Relaxed structures from a DFT study of interstitial H in amorphous In-Sc oxide (In:Sc = 5:1)

They can include metastable forms and reference structures, such as a clean host or a free molecule. Learned potentials proposed many of the starting structures, and made any amorphous part.

A periodic cell (HIn50O90Sc10, charge +1), relaxed in r2SCAN:
151
Lattice="12.4882 0 0 0 12.4882 0 0 0 12.4882" pbc="T T T"
Sc 8.868 10.714 0.036
O 5.784 12.455 0.127
In 4.315 1.639 0.233
O 2.393 2.937 0.193
In 1.296 0.824 0.36
O 11.542 12.465 0.466
O 11.43 6.971 0.811
In 7.242 7.626 0.779
O 7.085 5.326 1.033
O 1.552 11.15 1.017
O 10.299 9.645 1.147
Sc 5.88 10.578 1.107
In 7.357 1.121 1.175
O 9.222 2.204 1.211
In 0.865 7.784 1.191
O 1.015 5.61 1.436
O 2.845 7.841 1.441
O 11.418 3.74 1.473
In 2.876 4.709 1.484
O 5.479 8.57 1.609
O 7.849 11.477 1.623
O 3.054 0.865 1.736
In 9.285 4.459 1.673
In 12.042 10.829 1.82
In 11.006 1.542 1.916
O 5.554 2.276 1.88
O 0.525 1.523 2.146
O 8.318 7.958 2.491
In 6.157 4.187 2.561
In 10.437 7.964 2.553
In 2.947 11.476 2.624
O 4.482 5.49 2.704
O 0.011 8.921 2.754
O 5.178 11.534 2.871
O 10.626 12 2.918
In 12.459 4.669 3.028
O 10.478 5.792 2.998
In 4.091 7.731 3.096
O 7.508 1.056 3.401
O 2.201 3.901 3.377
O 8.089 3.952 3.384
In 2.017 1.847 3.475
O 0.901 11.532 3.627
In 8.604 11.694 3.603
O 3.262 9.759 3.831
In 5.392 1.258 3.855
O 11.017 2.32 4.003
O 3.4 0.568 4.411
O 5.351 3.428 4.436
O 5.628 8.191 4.484
In 7.822 8.174 4.494
In 11.772 0.18 4.587
In 8.957 2.314 4.57
O 2.909 6.864 4.599
O 10.042 8.279 4.611
In 5.272 10.356 4.591
In 1.3 9.786 4.688
O 7.469 10.355 4.741
In 3.725 4.861 4.771
O 12.356 5.058 5.042
O 9.581 0.309 5.139
In 10.307 5.909 5.095
O 0.782 1.586 5.289
O 8.171 6.203 5.267
In 6.988 4.476 5.591
O 0.418 8.289 5.71
O 5.859 0.35 5.775
H 6.817 0.463 5.947
Sc 11.865 3.198 5.896
O 10.002 3.992 5.936
O 11.718 11.13 6.087
O 7.691 2.614 6.195
Sc 1.697 6.816 6.227
In 2.325 0.445 6.329
O 5.268 5.538 6.304
Sc 11.044 8.836 6.3
O 2.434 4.929 6.393
In 5.24 7.687 6.537
O 2.012 10.824 6.504
O 5.231 10.046 6.646
O 7.309 8.242 6.71
O 3.38 2.147 6.925
O 10.49 6.957 6.972
O 9.482 9.976 7.077
In 7.359 10.345 7.064
In 10.005 12.234 7.068
O 3.233 8.035 7.238
O 10.746 1.85 7.315
Sc 8.537 6.785 7.39
O 7.922 12.349 7.478
In 5.197 1.183 7.614
O 7.658 5.01 7.661
In 9.053 3.276 7.767
Sc 2.472 3.637 7.842
O 0.267 3.755 7.768
In 3.533 10.126 7.966
In 0.28 10.993 7.973
O 0.897 0.531 8.052
O 3.695 12.267 8.181
O 5.669 3.038 8.323
Sc 5.772 5.027 8.429
O 1.155 6.701 8.37
O 11.793 9.165 8.399
O 5.464 7.098 8.695
In 12.148 2.065 8.903
In 12.029 5.447 8.986
In 3.319 6.891 9.038
O 10.861 11.84 8.951
O 10.08 4.688 9.102
In 9.77 9.489 9.104
O 3.602 4.837 9.176
O 8.501 7.624 9.269
O 7.743 10.28 9.284
O 1.804 10.212 9.38
O 8.476 2.125 9.476
O 6.028 0.512 9.624
In 2.343 0.573 9.601
O 1.932 2.597 9.631
O 4.947 9.839 9.58
In 8.073 12.437 9.556
In 0.651 8.256 9.818
In 6.614 8.548 9.989
In 6.448 2.58 10.201
O 6.945 4.855 10.234
O 11.414 7.024 10.346
In 8.922 5.827 10.501
O 11.245 1.802 10.726
O 2.651 7.885 10.682
O 0.681 4.793 10.78
In 5.075 11.502 10.803
Sc 2.622 4.016 10.943
O 10.278 10.146 11.008
Sc 11.176 12.226 10.971
O 0.83 12.316 10.977
O 3.404 0.227 11.322
O 4.727 3.182 11.326
O 9.041 0.015 11.428
In 9.376 2.453 11.45
O 5.894 7.258 11.568
In 2.034 10.481 11.565
In 5.723 5.07 11.893
In 10.728 8.313 11.902
O 0.464 9.01 11.895
O 7.344 2.487 12.043
O 9.789 4.53 12.011
O 8.855 7.313 11.981
O 7.148 9.76 12.123
O 3.698 5.549 12.218
In 4.051 7.977 12.275
O 4.071 10.164 12.29
In 11.911 5.067 12.366

A periodic cell (HIn50O90Sc10, charge +1), relaxed in HSE06:
151
Lattice="12.4882 0 0 0 12.4882 0 0 0 12.4882" pbc="T T T"
Sc 8.878 10.711 0.03
O 5.773 12.45 0.138
O 2.43 2.961 0.22
In 4.314 1.652 0.254
In 1.304 0.772 0.373
O 11.537 12.433 0.462
O 11.437 6.957 0.786
In 7.243 7.639 0.762
O 7.047 5.332 1.024
O 1.551 11.123 1.023
O 10.293 9.627 1.118
Sc 5.886 10.586 1.104
In 7.35 1.121 1.192
O 9.241 2.171 1.202
In 0.861 7.783 1.18
O 2.839 7.835 1.437
O 11.422 3.736 1.496
In 2.876 4.718 1.488
O 1.018 5.615 1.454
O 5.471 8.573 1.599
O 7.862 11.495 1.616
O 3.04 0.846 1.732
In 9.305 4.426 1.674
In 12.033 10.809 1.818
In 11.009 1.512 1.919
O 5.556 2.273 1.901
O 0.523 1.513 2.123
O 8.311 7.948 2.477
In 10.428 7.957 2.535
In 6.158 4.193 2.557
In 2.944 11.468 2.629
O 4.473 5.481 2.707
O 12.469 8.905 2.716
O 5.164 11.509 2.876
O 10.629 11.981 2.922
In 12.462 4.687 3.025
O 10.472 5.798 2.99
In 4.089 7.723 3.087
O 8.096 3.925 3.345
O 7.495 1.047 3.415
O 2.206 3.892 3.377
In 2.003 1.848 3.458
O 0.901 11.517 3.631
In 8.598 11.696 3.601
O 3.253 9.761 3.837
In 5.394 1.282 3.889
O 10.995 2.281 4.007
O 3.4 0.613 4.412
O 5.363 3.458 4.439
O 5.627 8.182 4.476
In 7.827 8.168 4.477
In 11.761 0.164 4.585
In 8.949 2.299 4.572
O 2.942 6.87 4.617
O 10.036 8.295 4.585
In 5.276 10.324 4.576
In 1.322 9.816 4.729
O 7.468 10.348 4.724
In 3.717 4.865 4.776
O 12.324 5.015 5.021
O 9.574 0.285 5.141
In 10.291 5.894 5.08
O 0.768 1.572 5.272
O 8.159 6.194 5.251
In 6.979 4.483 5.605
O 0.442 8.3 5.708
O 5.857 0.427 5.824
Sc 11.844 3.186 5.889
O 9.999 3.994 5.941
H 6.81 0.543 5.997
O 11.731 11.134 6.09
O 7.705 2.638 6.188
In 2.312 0.477 6.33
O 5.269 5.543 6.32
Sc 1.741 6.85 6.252
Sc 11.045 8.834 6.278
O 2.43 4.948 6.397
In 5.243 7.686 6.53
O 2.031 10.861 6.516
O 5.239 10.058 6.631
O 7.305 8.244 6.69
O 10.457 6.977 6.921
O 3.348 2.164 6.953
O 9.493 9.969 7.079
In 7.37 10.341 7.05
In 10.012 12.217 7.069
O 10.725 1.844 7.296
O 3.252 8.053 7.256
Sc 8.527 6.791 7.373
O 7.949 12.326 7.487
In 5.152 1.213 7.651
O 7.656 5.017 7.664
In 9.051 3.289 7.769
O 0.25 3.732 7.787
Sc 2.446 3.662 7.859
In 3.552 10.154 7.972
In 0.288 10.999 7.978
O 0.906 0.541 8.062
O 3.685 12.285 8.219
O 5.674 3.047 8.349
Sc 5.773 5.033 8.436
O 1.165 6.688 8.381
O 11.795 9.172 8.378
O 5.467 7.106 8.689
In 12.106 2.026 8.875
O 10.923 11.87 8.936
In 12.054 5.421 9.036
O 10.088 4.701 9.105
In 3.333 6.903 9.05
In 9.766 9.446 9.092
O 3.602 4.856 9.181
O 8.495 7.61 9.255
O 7.749 10.261 9.268
O 1.802 10.204 9.372
O 8.477 2.132 9.473
O 6.03 0.522 9.634
In 2.331 0.603 9.62
O 1.969 2.622 9.643
O 4.961 9.877 9.577
In 8.053 12.432 9.55
In 0.652 8.26 9.795
In 6.604 8.555 9.968
In 6.457 2.588 10.218
O 6.94 4.861 10.246
O 11.424 7.049 10.31
In 8.915 5.81 10.499
O 11.243 1.783 10.71
O 2.663 7.9 10.674
O 0.681 4.791 10.818
In 5.046 11.531 10.808
Sc 2.647 4.015 10.963
O 10.275 10.121 10.983
Sc 11.177 12.208 10.96
O 0.846 12.303 10.992
O 3.408 0.274 11.327
In 9.383 2.428 11.446
O 4.755 3.194 11.355
O 9.059 12.472 11.385
O 5.885 7.288 11.557
In 2.019 10.457 11.561
In 5.711 5.102 11.889
In 10.726 8.294 11.885
O 0.471 8.992 11.88
O 7.369 2.434 12.038
O 9.793 4.506 12.019
O 8.855 7.292 11.966
O 3.696 5.559 12.22
O 7.165 9.756 12.154
In 4.048 7.995 12.279
O 4.054 10.172 12.27
In 11.913 5.046 12.393

A periodic cell (In50O90Sc10), relaxed in r2SCAN:
150
Lattice="12.4882 0 0 0 12.4882 0 0 0 12.4882" pbc="T T T"
Sc 8.878 10.724 0.056
O 5.796 12.454 0.132
In 4.32 1.64 0.235
O 2.406 2.986 0.195
In 1.28 0.84 0.344
O 11.555 12.472 0.47
O 11.437 6.988 0.808
In 7.256 7.637 0.766
O 7.102 5.313 1.033
O 1.548 11.149 1.019
O 10.313 9.655 1.141
Sc 5.884 10.582 1.133
In 7.349 1.127 1.187
O 9.216 2.219 1.2
In 0.877 7.805 1.185
O 1.011 5.626 1.424
O 11.401 3.764 1.48
In 2.889 4.761 1.481
O 2.86 7.806 1.457
O 5.486 8.556 1.591
O 7.86 11.486 1.64
O 3.014 0.878 1.677
In 9.277 4.47 1.678
In 12.047 10.843 1.839
In 10.987 1.546 1.928
O 5.547 2.257 1.903
O 0.507 1.573 2.117
O 8.323 7.963 2.485
In 6.15 4.173 2.559
In 10.442 7.978 2.554
In 2.953 11.511 2.623
O 4.499 5.502 2.714
O 0.013 8.921 2.752
O 5.168 11.528 2.839
O 10.616 12.021 2.923
In 12.46 4.689 3.025
O 10.477 5.812 3.001
In 4.109 7.808 3.127
O 7.537 1.081 3.396
In 1.987 1.895 3.45
O 2.19 3.946 3.37
O 8.083 3.959 3.397
O 0.869 11.535 3.614
In 8.594 11.719 3.636
In 5.42 1.244 3.936
O 3.268 9.81 3.863
O 11.004 2.327 4.007
O 3.32 0.587 4.32
O 5.354 3.432 4.445
In 7.811 8.207 4.488
O 5.632 8.275 4.502
In 11.777 0.192 4.604
In 8.945 2.304 4.598
O 2.924 6.891 4.604
O 10.045 8.317 4.606
In 1.311 9.815 4.705
In 5.263 10.543 4.709
In 3.735 4.885 4.769
O 7.49 10.363 4.758
O 12.343 5.056 5.042
In 10.306 5.917 5.096
O 9.607 0.313 5.165
O 0.782 1.607 5.296
O 8.174 6.223 5.252
O 5.617 0.063 5.648
In 7.001 4.489 5.57
O 0.429 8.304 5.717
Sc 11.867 3.199 5.903
O 9.985 3.994 5.939
O 11.737 11.128 6.09
O 7.655 2.613 6.204
Sc 1.725 6.841 6.243
In 2.418 0.461 6.304
O 5.283 5.554 6.293
Sc 11.053 8.868 6.29
O 2.445 4.943 6.396
In 5.267 7.712 6.539
O 2.041 10.842 6.506
O 7.357 8.26 6.714
O 5.261 9.963 6.732
O 3.465 2.159 6.876
O 10.488 6.986 6.957
In 7.374 10.39 7.049
O 9.503 10.027 7.098
In 10.003 12.253 7.096
O 10.75 1.863 7.32
O 3.239 8.036 7.254
In 5.423 1.1 7.435
Sc 8.54 6.783 7.378
O 7.914 12.386 7.53
O 7.664 5.005 7.647
In 9.047 3.274 7.774
Sc 2.522 3.604 7.812
O 0.285 3.739 7.771
O 0.961 0.55 8.032
In 3.555 10.144 7.988
In 0.308 11.019 7.97
O 3.772 12.283 8.153
O 5.694 2.978 8.287
Sc 5.777 4.985 8.409
O 1.165 6.699 8.377
O 11.805 9.186 8.402
O 5.491 7.074 8.685
In 12.173 2.033 8.9
O 10.943 11.907 8.95
In 12.056 5.429 8.996
In 3.346 6.883 9.039
O 10.092 4.701 9.088
In 9.771 9.449 9.102
O 3.635 4.827 9.157
O 8.515 7.608 9.264
O 7.752 10.259 9.285
O 1.821 10.218 9.384
O 8.485 2.126 9.484
O 6.056 0.478 9.633
In 2.427 0.594 9.564
O 1.971 2.606 9.621
O 4.936 9.809 9.627
In 8.086 12.416 9.595
In 0.671 8.263 9.811
In 6.617 8.532 9.966
In 6.43 2.539 10.183
O 6.955 4.835 10.216
O 11.429 7.031 10.34
In 8.93 5.822 10.493
O 11.256 1.819 10.733
O 2.663 7.862 10.686
O 0.688 4.79 10.787
In 5.101 11.488 10.817
Sc 2.638 4.021 10.936
O 10.281 10.157 10.992
Sc 11.198 12.238 10.972
O 0.854 12.351 10.955
O 3.427 0.214 11.31
O 4.731 3.175 11.318
O 9.066 0.023 11.446
In 9.372 2.459 11.449
O 5.916 7.253 11.559
In 2.049 10.514 11.564
In 5.751 5.057 11.882
In 10.742 8.326 11.894
O 0.48 9.023 11.884
O 7.331 2.48 12.035
O 9.791 4.535 12.005
O 8.873 7.311 11.974
O 7.171 9.763 12.141
O 3.732 5.562 12.206
In 4.068 7.976 12.283
O 4.071 10.162 12.31
In 11.912 5.077 12.368

A periodic cell (HIn50O90Sc10, charge -1), relaxed in r2SCAN:
151
Lattice="12.4882 0 0 0 12.4882 0 0 0 12.4882" pbc="T T T"
Sc 8.776 10.723 0.019
O 5.714 0.003 0.171
In 4.2 1.58 0.154
In 1.127 0.879 0.315
O 11.561 0.084 0.411
O 11.374 7.01 0.796
In 7.165 7.5 0.871
O 1.491 11.234 0.981
O 6.987 5.277 1.067
In 0.849 7.762 1.141
O 10.287 9.673 1.134
In 7.314 1.114 1.151
O 9.137 2.251 1.183
Sc 5.845 10.615 1.192
O 11.284 3.783 1.258
O 0.898 5.567 1.396
O 2.877 7.505 1.487
O 5.477 8.559 1.64
O 7.796 11.413 1.619
O 2.944 0.939 1.67
In 9.189 4.446 1.663
O 5.496 2.283 1.849
In 2.89 5.235 1.77
In 12.012 10.851 1.796
In 10.951 1.623 1.905
O 0.477 1.849 2.08
O 8.276 7.917 2.545
In 6.049 4.165 2.62
In 10.395 8.005 2.578
In 2.913 11.595 2.6
O 0.022 8.882 2.711
O 5.177 11.639 2.828
O 10.752 12.215 2.84
In 12.27 4.538 2.915
O 10.366 5.764 2.926
O 4.519 5.603 3.086
In 4.109 7.83 3.231
O 7.571 0.968 3.353
In 1.951 1.956 3.438
O 7.986 3.949 3.43
O 2.276 3.99 3.407
O 0.883 11.38 3.594
In 8.707 11.547 3.606
O 3.418 9.898 3.705
H 9.747 10.093 3.723
In 5.412 1.166 3.803
O 10.88 2.604 3.867
O 3.27 0.63 4.277
In 8.873 2.257 4.535
O 5.412 3.282 4.477
O 2.41 7.532 4.462
In 1.447 9.525 4.459
In 11.847 0.046 4.591
O 5.613 8.191 4.598
In 7.806 8.185 4.559
O 10.13 8.012 4.692
In 5.245 10.573 4.72
O 7.372 10.325 4.819
O 12.257 4.96 4.928
In 3.708 4.415 5.037
O 9.679 0.364 5.106
In 10.279 5.853 5.058
O 0.658 1.577 5.213
O 8.166 6.183 5.317
O 5.515 0.081 5.576
In 7.013 4.442 5.591
Sc 11.758 3.156 5.804
O 9.86 3.967 5.959
O 0.424 8.661 6.017
O 7.602 2.496 6.246
O 11.646 11.188 6.19
In 2.532 0.605 6.292
O 5.246 5.448 6.322
Sc 1.753 7.137 6.322
Sc 10.992 8.836 6.349
O 3.043 2.68 6.378
O 2.447 5.317 6.379
O 2.215 10.897 6.373
In 5.315 7.655 6.624
O 5.294 9.949 6.747
O 7.4 8.167 6.776
O 9.467 9.996 7.048
In 7.368 10.317 7.048
O 10.6 6.878 7.094
In 9.984 12.3 7.051
In 6 1.065 7.3
O 3.31 8.1 7.307
O 10.745 1.875 7.361
Sc 8.595 6.661 7.458
O 7.821 12.372 7.456
O 0.142 3.887 7.665
Sc 2.283 3.871 7.739
O 7.582 4.934 7.661
In 0.548 10.847 7.715
In 9.04 3.266 7.809
O 3.812 0.051 7.989
O 0.904 0.462 8.001
In 3.648 10.296 7.963
O 5.593 2.871 8.244
Sc 5.676 4.897 8.412
O 1.134 6.813 8.418
O 11.783 9.307 8.519
O 5.49 7.021 8.726
In 11.864 5.632 8.794
In 12.239 2.131 8.869
O 9.93 4.841 9.036
O 3.555 4.857 9.146
In 3.348 6.937 9.085
In 9.748 9.596 9.104
O 10.274 11.907 9.07
O 7.701 10.24 9.246
O 8.492 7.606 9.289
O 1.908 10.17 9.323
O 1.88 2.62 9.383
In 2.425 0.625 9.508
O 8.419 2.124 9.472
O 6.154 0.366 9.649
In 8.204 12.388 9.586
O 4.888 9.749 9.656
In 0.669 8.308 9.887
In 6.61 8.506 10.014
In 6.348 2.429 10.157
O 6.839 4.802 10.211
O 11.438 7.03 10.424
In 8.748 5.841 10.524
O 11.174 1.83 10.632
O 0.572 4.739 10.645
O 2.64 7.754 10.804
O 0.779 12.32 10.84
Sc 2.502 3.965 10.915
In 5.261 11.378 10.872
Sc 11.166 12.278 10.94
O 10.24 10.178 11.04
O 4.644 3.074 11.22
O 3.446 12.473 11.157
In 9.305 2.472 11.442
In 2.076 10.636 11.52
O 8.989 0.06 11.579
O 5.838 7.183 11.621
In 5.662 4.907 11.896
In 10.661 8.342 11.901
O 0.514 9.072 11.921
O 7.25 2.524 12.014
O 9.639 4.578 11.951
O 8.731 7.405 11.992
O 6.963 9.935 11.965
O 2.212 2.53 12.191
In 11.805 5.145 12.208
In 4.069 8.056 12.327
O 3.657 5.264 12.35
O 4.015 10.16 12.426

A periodic cell (HIn50O90Sc10, charge -1), relaxed in HSE06:
151
Lattice="12.4882 0 0 0 12.4882 0 0 0 12.4882" pbc="T T T"
Sc 8.785 10.72 0.018
In 4.193 1.564 0.16
O 5.707 12.486 0.17
In 1.128 0.856 0.329
O 11.56 0.078 0.412
O 11.39 7.004 0.781
In 7.154 7.496 0.867
O 1.493 11.238 0.995
O 6.952 5.269 1.051
In 0.853 7.768 1.142
O 10.295 9.663 1.121
In 7.316 1.113 1.152
O 9.155 2.238 1.181
Sc 5.849 10.626 1.18
O 11.286 3.792 1.27
O 0.9 5.582 1.456
O 2.883 7.508 1.476
O 5.477 8.571 1.632
O 7.804 11.44 1.604
O 2.951 0.939 1.686
In 9.184 4.422 1.655
In 2.89 5.249 1.802
In 12.014 10.846 1.799
In 10.961 1.617 1.917
O 5.509 2.279 1.852
O 0.48 1.824 2.08
O 8.263 7.93 2.535
In 6.04 4.166 2.618
In 10.38 8.009 2.565
In 2.901 11.607 2.624
O 0.014 8.88 2.694
O 5.176 11.64 2.836
In 12.211 4.593 2.92
O 10.331 5.776 2.922
O 10.779 12.214 2.851
O 4.536 5.618 3.073
In 4.119 7.844 3.224
O 7.57 0.971 3.357
O 7.979 3.95 3.41
O 2.353 3.963 3.421
In 1.93 1.963 3.451
O 0.886 11.353 3.607
In 8.7 11.563 3.606
O 3.424 9.913 3.712
H 9.717 10.108 3.703
In 5.399 1.168 3.783
O 10.856 2.635 3.853
O 3.25 0.639 4.289
In 8.874 2.261 4.514
O 5.43 3.288 4.481
O 2.438 7.549 4.471
In 7.798 8.203 4.546
In 1.459 9.516 4.47
In 11.861 0.019 4.601
O 5.612 8.198 4.6
O 10.118 8.032 4.669
In 5.248 10.589 4.726
O 7.364 10.338 4.826
O 12.232 4.965 4.919
O 9.688 0.375 5.102
In 3.722 4.39 5.059
In 10.261 5.878 5.065
O 0.629 1.579 5.203
O 8.155 6.201 5.31
O 5.502 0.125 5.579
In 7.025 4.467 5.587
Sc 11.736 3.162 5.794
O 9.859 3.99 5.961
O 0.41 8.614 5.98
O 7.631 2.526 6.228
O 11.643 11.184 6.199
In 2.555 0.596 6.312
O 5.26 5.444 6.327
Sc 1.768 7.135 6.322
Sc 10.989 8.835 6.341
O 3.028 2.672 6.395
O 2.454 5.312 6.378
O 2.192 10.887 6.381
In 5.308 7.661 6.618
O 5.285 9.968 6.743
O 7.379 8.178 6.767
O 9.462 9.988 7.047
In 9.992 12.305 7.045
O 10.55 6.907 7.072
In 7.364 10.314 7.053
In 6.138 1.155 7.211
O 3.317 8.089 7.316
O 10.734 1.886 7.352
O 7.84 12.368 7.447
Sc 8.572 6.698 7.46
O 0.131 3.888 7.673
Sc 2.269 3.87 7.742
O 7.597 4.946 7.663
In 0.548 10.857 7.728
In 9.066 3.302 7.818
O 3.733 0.009 8.028
O 0.87 0.46 8.016
In 3.644 10.3 7.974
O 5.634 2.869 8.24
Sc 5.692 4.899 8.41
O 1.133 6.803 8.419
O 11.793 9.317 8.505
O 5.488 7.013 8.716
In 11.891 5.615 8.85
In 12.227 2.123 8.851
O 3.555 4.841 9.145
O 9.955 4.847 9.065
In 3.355 6.916 9.078
In 9.762 9.618 9.093
O 10.27 11.903 9.062
O 7.715 10.236 9.237
O 8.468 7.592 9.306
O 1.904 10.155 9.332
O 1.864 2.62 9.376
In 2.389 0.624 9.527
O 8.423 2.133 9.452
In 8.207 12.386 9.581
O 6.176 0.36 9.662
O 4.911 9.763 9.652
In 0.688 8.316 9.88
In 6.607 8.512 10.012
In 6.35 2.412 10.16
O 6.823 4.799 10.226
O 11.465 7.061 10.41
In 8.729 5.822 10.53
O 11.169 1.817 10.61
O 0.572 4.74 10.684
O 2.667 7.735 10.788
Sc 2.503 3.933 10.925
In 5.244 11.399 10.857
O 0.773 12.301 10.854
Sc 11.16 12.276 10.943
O 10.239 10.151 11.037
O 4.664 3.057 11.238
O 3.437 12.47 11.155
In 9.314 2.456 11.43
In 2.071 10.641 11.531
O 9.015 0.035 11.554
O 5.819 7.19 11.624
In 5.625 4.924 11.889
In 10.647 8.319 11.892
O 0.557 9.06 11.92
O 7.283 2.466 11.995
O 9.64 4.559 11.954
O 8.735 7.363 12.008
O 6.982 9.922 11.985
O 2.212 2.473 12.156
In 11.804 5.137 12.232
In 4.064 8.084 12.322
O 3.625 5.194 12.377
O 4.016 10.167 12.41

A periodic cell (HIn50O90Sc10, charge +1), relaxed in r2SCAN:
151
Lattice="12.4882 0 0 0 12.4882 0 0 0 12.4882" pbc="T T T"
Sc 8.784 10.728 0.032
O 5.728 12.484 0.15
In 4.205 1.577 0.186
In 1.152 0.835 0.367
O 11.528 0.042 0.459
O 11.395 7.007 0.787
In 7.188 7.49 0.835
O 7.075 5.254 1.042
O 1.506 11.186 1.016
In 7.294 1.135 1.149
In 0.868 7.811 1.13
O 9.152 2.249 1.202
O 10.28 9.662 1.156
Sc 5.831 10.602 1.16
O 11.389 3.733 1.404
O 0.929 5.619 1.365
O 2.889 7.523 1.466
O 5.493 8.566 1.605
O 7.784 11.429 1.645
O 2.977 0.913 1.714
In 9.236 4.454 1.675
In 2.929 5.245 1.652
In 12.012 10.836 1.812
In 10.945 1.583 1.904
O 5.491 2.256 1.88
O 0.452 1.461 2.266
O 8.295 7.931 2.493
In 10.419 7.958 2.525
In 6.126 4.126 2.592
In 2.896 11.562 2.645
O 0.045 8.894 2.729
O 4.635 5.615 2.855
O 5.134 11.567 2.867
O 10.587 12.024 2.884
In 12.404 4.66 2.97
O 10.43 5.779 2.959
In 4.145 7.863 3.173
O 2.239 4.041 3.313
O 7.517 1.071 3.371
In 2.03 1.991 3.419
O 8.052 3.957 3.433
O 0.843 11.475 3.611
In 8.587 11.716 3.609
O 3.267 9.805 3.791
In 5.388 1.22 3.907
O 10.966 2.377 3.972
O 3.275 0.608 4.338
In 11.805 0.229 4.503
O 5.337 3.402 4.481
In 7.806 8.176 4.5
In 8.934 2.304 4.567
O 2.877 6.937 4.581
O 5.637 8.31 4.552
O 10.055 8.264 4.586
In 1.308 9.72 4.604
O 7.484 10.363 4.743
In 5.249 10.569 4.725
In 3.754 4.923 4.811
O 12.299 5.038 4.978
O 9.624 0.323 5.138
In 10.276 5.897 5.068
O 0.751 1.644 5.276
O 8.16 6.193 5.278
In 6.993 4.434 5.6
O 5.621 0.1 5.673
O 0.421 8.349 5.785
Sc 11.842 3.214 5.88
O 9.95 3.99 5.946
O 11.773 11.177 6.081
O 7.685 2.514 6.239
In 2.297 0.457 6.276
O 5.275 5.547 6.305
Sc 1.747 6.893 6.274
Sc 11.012 8.832 6.288
O 2.407 4.987 6.375
O 2.11 10.792 6.417
In 5.301 7.699 6.584
O 7.391 8.228 6.716
O 5.288 9.976 6.743
H 7.719 0.738 6.788
O 3.336 2.172 6.844
O 10.496 6.964 6.961
O 9.508 10.056 7.02
In 7.392 10.359 6.984
In 10.155 12.259 7.041
O 3.272 8.025 7.278
In 5.173 1.134 7.429
O 10.772 1.872 7.352
Sc 8.553 6.737 7.419
O 7.95 12.453 7.355
O 7.624 4.963 7.642
O 0.237 3.816 7.73
In 9.066 3.29 7.792
Sc 2.466 3.658 7.798
In 0.479 10.851 7.828
In 3.604 10.13 8.002
O 0.812 0.428 8.053
O 3.655 12.28 8.125
O 5.628 2.959 8.269
Sc 5.739 4.968 8.432
O 1.152 6.75 8.39
O 11.771 9.255 8.45
O 5.496 7.059 8.713
In 12.207 2.125 8.92
In 12.002 5.496 8.948
O 10.019 4.804 9.056
In 3.345 6.877 9.08
In 9.733 9.6 9.082
O 10.292 11.911 9.076
O 3.59 4.811 9.158
O 7.694 10.338 9.156
O 8.505 7.661 9.273
O 1.863 10.129 9.36
O 8.453 2.137 9.475
O 1.866 2.56 9.499
O 6.105 0.401 9.561
In 2.325 0.55 9.579
In 8.194 12.445 9.555
O 4.897 9.736 9.68
In 0.67 8.27 9.86
In 6.631 8.541 10.014
In 6.383 2.453 10.146
O 6.912 4.819 10.208
O 11.446 7.032 10.391
In 8.845 5.85 10.511
O 11.188 1.814 10.693
O 0.609 4.727 10.719
O 2.639 7.757 10.772
In 5.219 11.421 10.831
O 0.753 12.27 10.907
Sc 2.543 3.925 10.958
O 10.22 10.168 11.032
Sc 11.136 12.26 10.978
O 3.414 0.006 11.222
O 4.662 3.058 11.248
In 9.317 2.478 11.452
O 8.973 0.06 11.562
O 5.876 7.181 11.604
In 2.073 10.581 11.559
In 5.722 4.907 11.889
In 10.682 8.34 11.886
O 0.494 9.061 11.903
O 7.266 2.542 12.016
O 9.732 4.564 11.993
O 8.775 7.379 11.972
O 7.003 9.924 11.954
O 3.699 5.322 12.248
O 2.188 2.587 12.349
In 11.856 5.098 12.3
In 4.089 8.03 12.283
O 4.03 10.143 12.403
